Computed values

hfac (hexafluoroacetylacetonate) H-loss step Rh(hfac)(CO)₂* → Rh(CF₃C(O)CC(CF₃)O)(CO)₂* + H* on Rh(211) precovered with 5.6 NH per nm², 1.78 nm² cell, hfac: hexafluoroacetylacetonate by harmonic transition-state theory on rev-vdW-DF2 (remark: this method missed its lab check on clean surfaces' barriers; may be too fast, as any rise to the separated fragments isn't counted) -> log10(k_f/s⁻¹) at 200 °C 1.9, log10(k_f/s⁻¹) at 300 °C 3.9, log10(k_f/s⁻¹) at 400 °C 5.3, log10 of the reactive sticking probability at 300 °C, assuming no blocking by the layer 0.0
the reaction Ru(CH3)Cp(CO)2* → Ru(cyclo[CCHCHCHCH])(CH3)(CO)2* + H* on Ru(0001) precovered with 7.5 CO per nm², 1.59 nm² cell by harmonic transition-state theory on rev-vdW-DF2 (remark: this method missed its lab check on clean surfaces' barriers; may be too fast, as any rise to the separated fragments isn't counted) -> log10(k_f/s⁻¹) at 200 °C 7.7, log10(k_f/s⁻¹) at 300 °C 8.6, log10(k_f/s⁻¹) at 400 °C 9.2, log10 of the reactive sticking probability at 300 °C, assuming no blocking by the layer 0.0